compound; system; theory; remark; energy of the molecule beside the bond before it reacts (relative to the free gas and the empty glass) [eV]
amorphous phase of Hf2Si2O5N2; reaction Hf-O + H2O → Hf-OH + H-O of one molecule with one Hf-O bond, one scissile bond of 2.21 Å selected for a low-lying transition state, with 6 O around the target Hf and 3 Hf around the leaving O, whose other bonds are at 99° and 137° to it; rev-vdW-DF2 on r²SCAN+rVV10 geometries; "not checked against measurements; a learned potential made the glass; other bonds change too; the search is unsure in glasses with a metal"; -1.63